delta-TiH2 (111) (10.2 Å thick layer) was studied in DFT (PBEsol), where its DOS near EF (about ±0.2 eV) equals 0.752 states/eV per atom. Within DFT-LDA, BaGa4Sn (11-20) in P3m1, #156 (7.1 Å thick layer) is found to have a DOS near EF (about ±0.2 eV) of 0.251 states/eV per atom. Within DFT (PBE), Pd2Ni3 in C2/m, #12 is found to have a DOS near EF (about ±0.2 eV) of 1.613 states/eV per atom, a spin polarisation in the vicinity of the Fermi level of -80.39 % and a largest local spin magnetic moment μ_spin of 0.784 Bohr magnetons. φ-AgIn2 (101) (8.9 Å thick layer) was studied in DFT (PBE) (remark: doubtful), where its DOS near EF (about ±0.2 eV) equals 0.351 states/eV per atom. Within DFT (PBEsol), TaW3Ag in Cm is found to have a DOS near EF (about ±0.2 eV) of 0.635 states/eV per atom. Within DFT (PBEsol), the (001) surface of TaNb2 in Fmmm (21.1 Å film) is found to have a DOS near EF (about ±0.2 eV) of 1.389 states/eV per atom. WTiS2Se2 in Cm was studied in PBE+D3(BJ), where its DOS near EF (about ±0.2 eV) equals 0.440 states/eV per atom. A (100)-oriented film of TiIrO4 (~10 Å slab cut parallel to {110} of the tetragonal parent structure, with Se occupying the outermost O sites) was studied in vdW-DF-C09, where its DOS near EF (about ±0.2 eV) equals 0.629 states/eV per atom. A freestanding sheet of TaMoSe4 in Pmmn, #59 (thickness 1 layer) was studied in PBE+D3(BJ), where its DOS near EF (about ±0.2 eV) equals 0.610 states/eV per atom. Within rev-vdW-DF2, PbGeCTe in P3m1 is found to have a DOS near EF (about ±0.2 eV) of 0.241 states/eV per atom and an average electron speed at the Fermi level of 12.14 10⁵ m/s. A freestanding sheet of ordered Sn1.5Ge1.5H was studied in DFT (PBE), where its DOS near EF (about ±0.2 eV) equals 0.035 states/eV per atom. Within DFT-LDA, CuO in P63mc, #186 is found to have a DOS near EF (about ±0.2 eV) of 1.055 states/eV per atom and an average electron speed at the Fermi level of 2.401 10⁵ m/s. A freestanding sheet of 3R-NbSe2 (4-layer) was studied in DFT (PBEsol), where its DOS near EF (about ±0.2 eV) equals 0.875 states/eV per atom. Within DFT (r2SCAN), TaW2Mo2 in C2/m, #12 is found to have a DOS near EF (about ±0.2 eV) of 0.410 states/eV per atom. IrCo in P63/mmc was studied in DFT (PBE) (remark: not the ground state), where its DOS near EF (about ±0.2 eV) equals 1.401 states/eV per atom, its average electron speed at the Fermi level equals 3.132 10⁵ m/s, its spin polarisation in the vicinity of the Fermi level equals -14.57 % and its largest local spin magnetic moment μ_spin equals 1.530 Bohr magnetons. Within PW91, CdSe in Fm-3m (remark: doubtful) is found to have a DOS near EF (about ±0.2 eV) of 0.189 states/eV per atom. MgCuAl2 (001) in Cmcm, #63 (10.6 Å thick layer) was studied in DFT-LDA, where its DOS near EF (about ±0.2 eV) equals 0.466 states/eV per atom. Within DFT (PBEsol), the (001) surface of Fe in Fm-3m (3.4 Å film) is found to have a DOS near EF (about ±0.2 eV) of 0.893 states/eV per atom, a spin polarisation in the vicinity of the Fermi level of -41.04 % and a largest local spin magnetic moment μ_spin of 2.593 Bohr magnetons. Within DFT (PBEsol), Pd (111) in Fm-3m, #225 (13.4 Å thick layer) is found to have a DOS near EF (about ±0.2 eV) of 2.215 states/eV per atom. Within DFT (PBEsol), dhcp Co is found to have a DOS near EF (about ±0.2 eV) of 0.909 states/eV per atom, an average electron speed at the Fermi level of 3.276 10⁵ m/s, a spin polarisation in the vicinity of the Fermi level of -64.77 % and a largest local spin magnetic moment μ_spin of 1.593 Bohr magnetons. Experimentally, Co (phase not stated) has an ordered moment of 1.71 μB (for Co, net of 3d and 4s parts, neutron diffraction). Within DFT (PBEsol), TiVO4 in I-4m2 is found to have a DOS near EF (about ±0.2 eV) of 0.537 states/eV per atom, a spin polarisation in the vicinity of the Fermi level of 95.05 % and a largest local spin magnetic moment μ_spin of 0.939 Bohr magnetons. The (001) surface of Ti3Te4 in C2/m (12.4 Å film) was studied in DFT (PBE), where its DOS near EF (about ±0.2 eV) equals 0.699 states/eV per atom. A (111)-oriented film of Cr (t ≈ 11 Å, outermost Cr atoms replaced with Mn) was studied in DFT (r2SCAN), where its DOS near EF (about ±0.2 eV) equals 0.734 states/eV per atom. Within r2SCAN+rVV10, NaCl-type YBi is found to have a DOS near EF (about ±0.2 eV) of 0.119 states/eV per atom. Within DFT (PBEsol), the (11-20) surface of HfNbC2 in R-3m (9.7 Å film) is found to have a DOS near EF (about ±0.2 eV) of 0.374 states/eV per atom. NbS2 (001) in I41/amd, #141 (7.2 Å thick layer) was studied in DFT (PBEsol) (remark: doubtful), where its DOS near EF (about ±0.2 eV) equals 0.324 states/eV per atom. The (010) surface of NbWMo2 in Cmmm (9.0 Å film) was studied in DFT (PBE), where its DOS near EF (about ±0.2 eV) equals 0.756 states/eV per atom. Within DFT (PBEsol), δ-TaNi3 (100) (8.5 Å thick layer) is found to have a DOS near EF (about ±0.2 eV) of 0.712 states/eV per atom. A (111)-oriented film of AlCu3 (t ≈ 8 Å, outermost Al atoms replaced with In) was studied in revPBE (remark: doubtful), where its DOS near EF (about ±0.2 eV) equals 0.393 states/eV per atom. Within DFT (PBE), the (11-20) surface of Ti in P6/mmm (6.8 Å film) is found to have a DOS near EF (about ±0.2 eV) of 1.889 states/eV per atom. Within DFT-LDA, rock-salt LuBi (001) in Fm-3m, #225 (12.3 Å thick layer) is found to have a DOS near EF (about ±0.2 eV) of 0.135 states/eV per atom. Within DFT-LDA, the (100) surface of AuCu in Pmmn (7.0 Å film) is found to have a DOS near EF (about ±0.2 eV) of 0.280 states/eV per atom.